Calculated properties

trigonal Bi<sub>2</sub>Mg<sub>2</sub>Ca [P-3m1], uniaxial [1-100] strain of +1% | GW (G0W0 from PBEsol) | calculated min. direct gap 0.970 eV
trigonal ordered AlAs<sub>0.5</sub>Sb<sub>0.5</sub> [P3m1], uniaxial [1-100] strain of -1% | LDA | calculated min. direct gap 0.412 eV
tetragonal Sn<sub>2</sub>CO<sub>2</sub> [I-4m2] | PBE+D3(BJ) (remark: doubtful: the gap is so narrow that the bands may be crossed or inverted) | calculated min. direct gap 0.095 eV
In2GaAlO6 [P-6m2] | HSE06@PBE | calculated min. direct gap 3.808 eV
ordered HfTe<sub>0.5</sub>Se<sub>0.5</sub>S, 2D sheet, isotropic in-plane strain of +1.5% | HSE06@PBE | calculated min. direct gap 1.711 eV
monoclinic SnHfZrPb<sub>3</sub>O<sub>9</sub> [Pm], uniaxial [100] strain of +1% | revPBE | calculated min. direct gap 2.984 eV
HfGe2Si3N8 [Pm] | GGA-PBE | calculated min. direct gap 2.743 eV
W2S3Se, sheet, +1% uniaxial strain along a shortest lattice vector | HSE06 | calculated min. direct gap 2.244 eV